## Cd3PbSe4 [Amm2]
PET-OMat-S (machine-learned potential) results
lowest optical phonon at the zone centre (negative if imaginary): 21.72 cm⁻¹

## monoclinic W₃Ag [P2/m]
DFT (PBE) results
mean distance from the Ag site to its 8 nearest neighbours: 2.791 Å

## Pb3C2Ge [Cm]
DFT (r2SCAN) results
mean distance from the Pb site to its first shell of neighbours: 2.358 Å

## tetragonal Ti₂Co₃Al₃ [P-4m2], +1.5% biaxial strain parallel to (001)
DFT (PBEsol) results
density of states within about 0.2 eV of the Fermi level: 0.987 states/eV per atom